DFT results

According to r2SCAN, chalcopyrite SnCdP<sub>2</sub> (space group I-42d, No. 122) has a volume of 25.5 A^3/atom.
At the r2SCAN level, HfMg<sub>2</sub>Li<sub>2</sub>O<sub>5</sub> (space group C2/m, No. 12) shows a magnetic moment per atom of 0.00 Bohr magnetons per atom.
At the r2SCAN level, Ca2Zr3O8 (space group Pm) (no spin) shows a volume of 13.1 A^3/atom.
According to r2SCAN, HfONH (space group Pnma, No. 62) has a computed smallest valence-to-conduction band separation at the same k-point of 3.56 eV.